Computed values

## amorphous InGaZnO4 (cooled at 270 K/ps), In atom (bonded to 6 O; 3.81 Å from the defect) at an O vacancy holding two H (charge +2; as one H on metal and a hydroxyl; the missing O was bonded to 2 Ga and 1 Zn; nearest metals Ga at 1.8 Å, Zn at 1.9 Å, Ga at 2.4 Å, In at 2.8 Å and Zn at 3.6 Å)
LAK on r2SCAN geometries results
remark: such values missed their lab check, which had only other elements; a learned potential made the glass; includes a lasting rearrangement of the glass
C_Q(¹¹⁵In): -131 MHz

## clean Si-Co-Si trilayer-terminated CoSi2(111), S atom (in F3S; bonded to 3 F, and to Co of the surface) of reacted SF6 (split into F3S (on Co) and 3 × F (on Si)), adsorption density 0.91 nm⁻²
r2SCAN ΔSCF on r2SCAN+rVV10 geometries results
remark: not checked against measurements; other products may be lower
S 2p3/2 BE shift from S with 6 bonded F neighbors in SF6 vapor (WF of the adsorbate-free surface added): -7.28 eV
initial-state component of the S 2p3/2 XPS chemical shift with respect to S coordinated by 6 F in gaseous SF6, after addition of the adsorbate-free substrate's work function: -2.90 eV
relaxation contribution to the S 2p3/2 chemical shift relative to S bonded to 6 F in the free SF6 molecule, after addition of the adsorbate-free substrate's work function: -4.38 eV